Simulation summary

compound; space group; method; theoretical band gap Eg [eV]
BaSn2IF5; No. 51; HSE06; 3.39
Y4ScIn; No. 11; r²SCAN; 0.00